Simulation summary

Calculations on InGaAs2 (001) [P-4m2] [zincblende (100)] deposited on Cu2ZnSiTe4 (001) [I-42m] with r²SCAN+rVV10 yield a work of separation (WoS) of 1.25 J m⁻², a shortest interatomic distance across the interface of 2.35 angstrom and an interface dipole potential of 0.53 eV.
With r²SCAN+rVV10, we obtain for Mo (110)/SnO2 (100) (remark: the interface didn't stay intact; this method failed a lab check: a work of adhesion's change between two substrates) an interfacial cleavage energy of 3.63 J m⁻², a work of adhesion (capped at twice the metal surface energy) of 3.63 J m⁻² and a contact angle of 86 deg.
With r²SCAN+rVV10, we obtain for P4/nmm SrHBr(001) on F-43m AlP(110) a work of separation (WoS) of 0.17 J m⁻², a shortest interatomic distance across the interface of 3.43 angstrom and an interface dipole potential of -0.04 eV.
With r²SCAN+rVV10, we obtain for WB (001) [I41/amd] deposited on MoTe2 (001) [P21/m] a work of separation (WoS) of 1.25 J m⁻², a shortest interatomic distance across the interface of 2.70 angstrom and a work function of WB minus that of MoTe2 of -0.14 eV.